Relaxed structures from a DFT study of a free-standing (111) film of 5 cation layers cut from non-polar orthorhombic (Pbcn) Hf0.5Zr0.5O2; indexed on a 4.9 × 5.7 × 5.2 Å cell, Hf and Zr in alternate planes, with 1 HF taken up on each face per 48 Å² cell

They can include metastable forms, forms that only their symmetry keeps from distorting, and reference structures, such as a clean host or a free molecule. Many lattices were held, and may come from another functional. Learned potentials proposed many of the starting structures, and made any amorphous part.

A film (2 F, 2 H, 10 Hf, 40 O and 10 Zr atoms), relaxed in r2SCAN+rVV10:
64
Lattice="7.185 0 0 -3.4089 6.7305 0 0 0 29.7" pbc="T T F"
H 5.475 1.913 7.02
F 3.956 3.004 7.003
O 6.184 1.513 7.552
O 1.717 1.313 8.003
O 0.627 6.024 8.006
O 3.915 5.602 8.539
Hf -1.26 6.227 8.648
Hf 0.435 2.639 8.712
O -1.154 4.034 8.766
Zr 4.023 3.47 8.903
Zr 2.2 6.696 8.918
O 1.995 3.737 9.477
O 4.275 1.583 9.706
O -0.125 1.377 10.087
O -1.048 6.378 10.611
O 1.813 6.154 10.915
O 4.122 4.094 11.051
Hf 3.843 0.927 11.596
Hf 2.135 4.265 11.595
O 0.135 3.717 11.656
O 2.231 2.141 11.955
Zr -1.479 4.896 12.048
Zr 0.224 1.547 12.085
O 5.392 1.787 12.594
O -2.927 6.39 12.769
O -0.064 6.239 13.041
O 2.374 4.463 13.623
O -1.939 4.266 13.982
O 0.308 2.195 14.14
O 3.517 1.816 14.733
Hf 5.501 2.366 14.695
Hf 3.79 5.724 14.667
O 5.622 0.235 15.007
Zr 0.203 6.376 15.049
Zr 1.918 3.022 15.081
O -1.812 6.606 15.605
O 0.468 4.505 15.802
O 3.332 4.327 16.108
O 5.766 2.553 16.694
O 1.455 2.378 17.013
O 3.701 0.29 17.145
Hf 1.711 0.465 17.664
Hf -0.005 3.832 17.699
O 3.501 6.646 17.784
Zr 3.573 4.484 18.145
O -1.586 5.065 18.075
Zr 5.275 1.087 18.157
O 1.555 4.715 18.678
O 3.891 2.622 18.87
O -0.436 2.417 19.141
O 2.053 0.672 19.661
O 4.842 0.467 20.07
O 3.682 5.095 20.248
Hf 3.482 2.034 20.827
Hf 1.668 5.265 20.798
O -0.315 4.758 21.001
Zr -0.255 2.546 21.129
Zr -1.931 6.126 21.058
O 1.817 3.183 21.171
O 5.037 2.793 21.725
O 0.25 0.76 21.803
O 2.96 0.56 22.217
H 3.696 0.142 22.697
F 1.802 5.786 22.674

A film (2 F, 2 H, 10 Hf, 40 O and 10 Zr atoms), relaxed in r2SCAN+rVV10:
64
Lattice="7.185 0 0 -3.4089 6.7305 0 0 0 29" pbc="T T F"
F 2.782 3.696 7.001
H 1.528 2.621 7.173
O 0.801 2.196 7.676
O 5.191 2.773 7.942
O 3.06 0.379 7.991
O 3.188 6.269 8.234
Hf 1.18 0.425 8.732
Zr 4.846 0.865 8.671
Zr 3.523 4.109 8.788
Hf -0.367 3.48 8.986
O -1.767 5.062 9.231
O 1.499 4.182 9.394
O -0.419 1.637 9.812
O 3.774 2.367 9.964
O 1.134 6.682 10.484
O 1.69 0.548 10.717
O 3.415 4.988 10.875
O -0.387 3.882 11.109
Hf 1.468 4.911 11.425
Zr -1.924 5.304 11.582
Hf 3.471 1.354 11.699
Zr 0.097 1.759 11.85
O 1.935 2.799 12.131
O 5.323 1.73 12.399
O -0.105 6.094 12.561
O 0.494 0.065 12.881
O 4.837 4.315 13.308
O 2.052 5.046 13.504
O -0.024 2.735 13.779
O 3.372 1.625 13.964
Hf 5.215 2.602 14.366
Zr 1.859 3.085 14.396
Hf 3.809 5.78 14.584
Zr 0.463 6.234 14.607
O 5.73 0.508 15.002
O -1.502 6.165 15.207
O 3.659 3.824 15.437
O 0.85 4.552 15.696
O 1.433 2.1 16.157
O -1.359 2.755 16.391
O 3.77 0.398 16.582
O 3.758 6.088 16.859
Hf 1.817 0.383 17.131
Zr 5.605 0.75 17.321
Hf 0.411 3.574 17.439
Zr 4.252 3.942 17.474
O -1.133 4.997 17.826
O 2.278 3.969 18.047
O 0.202 1.638 18.314
O 4.505 2.172 18.425
O 2.431 0.523 19.098
O 1.865 6.552 19.202
O 4.246 4.479 19.587
O 0.334 4.024 19.758
Zr -1.238 5.491 20.032
Hf 2.297 4.701 20.083
Hf 4.157 1.461 20.271
Zr 0.585 1.705 20.366
O 2.469 2.621 20.718
O 5.879 2.047 21.007
O -2.622 6.634 21.031
O 0.125 6.516 21.39
F 2.156 5.118 21.999
H 0.793 6.077 21.956

A film (2 F, 2 H, 10 Hf, 40 O and 10 Zr atoms), relaxed in r2SCAN+rVV10:
64
Lattice="7.185 0 0 -3.4089 6.7305 0 0 0 29.6" pbc="T T F"
F 3.472 3.05 6.983
H 2.418 1.747 7.218
O 6.13 1.618 7.613
O 1.704 1.323 7.737
O 0.543 6.065 7.922
O 3.895 5.632 8.432
Hf 0.277 2.681 8.627
Hf -1.288 6.195 8.637
Zr 5.59 0.095 8.743
Zr 3.976 3.499 8.836
O -1.184 4.11 8.786
O 1.976 3.667 9.404
O 4.197 1.611 9.639
O -0.05 1.355 10.003
O -1.081 6.399 10.572
O 1.794 6.177 10.802
O 4.099 4.131 10.957
Hf 3.849 0.925 11.536
Hf 2.106 4.298 11.484
O 0.114 3.718 11.559
O 2.236 2.156 11.91
Zr 0.251 1.55 12.016
Zr -1.498 4.884 11.992
O 5.4 1.806 12.506
O -2.93 6.396 12.705
O -0.067 6.227 12.968
O 2.364 4.476 13.533
O -1.953 4.266 13.914
O 0.299 2.198 14.066
O 3.51 1.817 14.65
Hf 5.494 2.363 14.619
Hf 3.772 5.728 14.594
O 5.609 0.241 14.933
Zr 1.916 3.033 14.987
Zr 0.189 6.378 14.976
O -1.823 6.605 15.529
O 0.46 4.508 15.72
O 3.319 4.329 16.031
O 5.755 2.556 16.617
O 1.446 2.38 16.924
O 3.692 0.294 17.068
Hf 1.7 0.473 17.585
Hf -0.011 3.833 17.617
O 3.492 6.648 17.705
O -1.593 5.067 17.995
Zr 5.266 1.089 18.08
Zr 3.569 4.486 18.068
O 1.548 4.717 18.597
O 3.883 2.624 18.793
O -0.442 2.417 19.06
O 2.046 0.674 19.583
O 4.835 0.469 19.993
O 3.674 5.097 20.17
Hf 3.473 2.036 20.75
Hf 1.659 5.266 20.717
O -0.324 4.76 20.921
Zr -0.264 2.548 21.049
Zr -1.939 6.129 20.978
O 1.808 3.185 21.089
O 5.028 2.795 21.646
O 0.243 0.763 21.725
O 2.951 0.561 22.14
H 3.689 0.143 22.617
F 1.795 5.788 22.591

A film (2 F, 2 H, 10 Hf, 40 O and 10 Zr atoms), relaxed in r2SCAN+rVV10:
64
Lattice="7.185 0 0 -3.4089 6.7305 0 0 0 28.9" pbc="T T F"
F 2.787 3.653 6.986
H 1.531 2.578 7.159
O 0.803 2.154 7.661
O 5.196 2.733 7.928
O 3.063 0.346 7.978
O 3.191 6.228 8.216
Hf 1.182 0.384 8.719
Zr 4.851 0.825 8.655
Zr 3.526 4.07 8.771
Hf -0.363 3.437 8.973
O -1.762 5.022 9.215
O 1.505 4.136 9.38
O -0.413 1.593 9.8
O 3.788 2.334 9.956
O 1.131 6.637 10.463
O 1.696 0.507 10.704
O 3.418 4.965 10.855
O -0.385 3.838 11.092
Hf 1.472 4.868 11.408
Zr -1.92 5.262 11.567
Hf 3.479 1.308 11.681
Zr 0.103 1.714 11.84
O 1.945 2.759 12.112
O 5.335 1.671 12.386
O -0.096 6.042 12.544
O 0.524 0.03 12.884
O 4.816 4.258 13.279
O 2.065 5.006 13.481
O -0.021 2.726 13.754
O 3.38 1.57 13.934
Hf 5.221 2.558 14.349
Zr 1.88 3.035 14.363
Hf 3.82 5.714 14.571
Zr 0.475 6.188 14.583
O 5.743 0.466 14.973
O -1.473 6.064 15.195
O 3.666 3.755 15.435
O 0.909 4.517 15.689
O 1.422 2.009 16.087
O -1.354 2.719 16.369
O 3.764 0.404 16.552
O 3.769 6.013 16.793
Hf 1.821 0.301 17.103
Zr 5.633 0.713 17.244
Hf 0.436 3.476 17.37
Zr 4.23 3.89 17.518
O -1.073 4.925 17.821
O 2.278 3.835 18.08
O 0.261 1.519 18.232
O 4.589 2.142 18.49
O 1.927 6.449 19.004
O 2.374 0.428 19.129
O 4.182 4.678 19.542
O 0.309 3.745 19.69
Zr -1.107 5.308 19.982
Hf 2.181 4.689 20.131
Zr 0.735 1.639 20.247
Hf 4.25 1.192 20.254
O 2.547 2.534 20.691
O 6.024 1.721 20.956
O 0.53 6.026 21.006
O -2.271 6.608 21.324
H -3.014 6.164 21.791
F 2.912 5.092 21.914
